Calculated properties

Task: estimate the harmonic transition-state theory on rev-vdW-DF2 result for the reaction Ir(CH2CHCHCH2)(Cp)* → Ir(cyclo[CCHCHCHCH])(CH2CHCHCH2)* + H* on Ir(111) precovered with 5.6 NH per nm² (1.61 nm² of surface per periodic cell) (remark: this method missed its lab check on clean surfaces' barriers; the layer has a lower arrangement that the search missed; counts from the reactant's rearranged layer; the top may be too high, as its layer is in a higher form than the reactant's; the search may have missed a lower arrangement of the layer; any barrier to entering the layer is left out; may be too fast, as any rise to the separated fragments isn't counted).
Answer: log10 of the reactive sticking coefficient at 300 °C, neglecting site blocking by the layer -2.3